Mg$_{2}$ZrTiS$_{6}$ (R3) was studied in optB86b-vdW (remark: doubtful: it includes the strain energy of another functional's geometry), where its E$_{form}$ equals -1.56 eV/atom.
Cu$_{2}$InAlO$_{4}$ (P$\bar{3}$m1) was studied in MACE-MPA-0 (machine-learned potential), where its E$_{form}$ equals -1.64 eV/atom.
Ba3SSe2 (P-6m2) was studied in PET-OMat-S+D3(BJ) (machine-learned potential), where its E$_{form}$ equals -2.07 eV/atom.
Within DFT-PBE, Sn$_{3}$GeSi$_{2}$ (P3m1) is found to have an E$_{form}$ of 0.10 eV/atom.